DFT results

crystal, space group, case, functional, remark, calculated band gap [eV], lab value
SrPtSn3, "Fmm2, No. 42", -, HISS, -, 0.00, -
In2Ga3Al2P7, "R3m, No. 160", -, HISS, -, 2.07, -
Li2BaHfO4, "I-42m, No. 121", on the lattice of Li2BaTiO4, DD-RSH-CAM, -, 7.18, -
barium oxide, "F-43m, No. 216", -, r2SCAN+D3(BJ)-ATM, -, 2.68, "BaO (rocksalt, Fm-3m): band gap 4.0 eV"
BaPt4Cd, F-43m, +1% biaxial strain in the (001) plane, r2SCAN-L, -, 0.00, -
InGa3Te3S, "P3m1, No. 156", at 1.5 GPa, optB86b-vdW, -, 0.36, -
SnCl3, "C2/m, No. 12", at 8 GPa, HSEsol, "doubtful: the cells may differ in a second way, such as a distortion that only some of them made, so their differences needn't come from the stated change", 2.53, -
NbMo3C2N2, "P-3m1, No. 164", -, r2SCAN, -, 0.00, -
PbP, "P-3m1, No. 164", -, HSE06+D3(BJ), -, 0.00, -
lutetium niobate, "Cmc2_1, No. 36", -, DD-r2SCANH, -, 5.17, -
AgGaZn5, "P4/mmm, No. 123", -, HISS+SOC, -, 0.00, -
2H-aluminum phosphide, -, -1.6% biaxial strain in the (0001) plane, HSE06, "doubtful: the k-points may have missed a band edge, or a crossing of bands", 2.73, "unstrained AlP (zincblende, F-43m): band gap 2.45 eV (298 K, indirect)"